monoclinic TlAsS2 (P2_1/c, monoclinic); HSE06, corrected for spin-orbit coupling; formation energy from the elements: -0.26 eV atom⁻¹